1. Fe4Ni, film with its surfaces parallel to the (10-11) planes, about 8 Å thick ({733} on the underlying cubic axes), with Cu for the outermost Fe: DFT (r2SCAN) density of states N(E) averaged over approximately EF ± 0.2 eV 0.733 states/eV per atom, spin polarization near the Fermi level -60.13 %, maximum spin magnetic moment on a single atom 3.065 Bohr magnetons
2. Rb2Cu2Mn2TeS3 [C2]: DFT (r2SCAN) (remark: not the ground state; doubtful) effective mass of electrons 1.25 mₑ
3. Pb8S5Se3 [P2/m], neutral Pb vacancy (site 3 of 3), 32-atom cell: DFT (r2SCAN) average outward displacement of the defect's nearest neighbors 0.145 Å, max. displacement of host atoms 0.273 Å
4. CaCu2Au2Al8 [C2/m]: MACE-MPA-0 (machine-learned potential) average volume per atom 16.6 Å^3/atom
5. Ta3MoN4 [P2/m], (110) surface, 10.0 Å film: HISS density of states N(E) averaged over approximately EF ± 0.2 eV 0.286 states/eV per atom
6. MgCd7Te8 [R3m], Se substituting for Te (site 2 of 8), 1 in 24: DFT-LDA calculated widest band gap in the vicinity of the Fermi level 0.600 eV, calculated occupied-unoccupied gap 0.600 eV
7. Y2Ni4CuAs3 [P-4m2], Ni_As^0 (5-fold site), 30-atom cell, from the pure elements: MS1 (remark: doubtful: it includes the strain energy of another functional's geometry) E_f 2.74 eV
8. Sr2Ag3AlSn4 [P-4m2], Ag_Sn^0 (site 1 of 3), 30-atom cell, from the pure elements: DFT (r2SCAN) (remark: doubtful) E_f 0.36 eV
9. Mo2RhNi(100) slab [I4/mmm], 7.5 Å film: DFT-LDA (remark: doubtful: it includes the strain energy of another functional's geometry) specific surface energy 3.06 J/m²
10. NbWMo2 [P4/mmm]: BEEF-vdW density of states N(E) averaged over approximately EF ± 0.4 eV 0.514 states/eV per atom
11. SrLaPd2As2 [Imm2]: hybrid DFT (HSE06) density of states N(E) averaged over approximately EF ± 0.4 eV 0.237 states/eV per atom
12. Cs2NaVI6 [P-3m1]: optPBE-vdW density of states N(E) averaged over approximately EF ± 0.4 eV 0.421 states/eV per atom, spin polarization near the Fermi level 96.04 %, maximum spin magnetic moment on a single atom 1.965 Bohr magnetons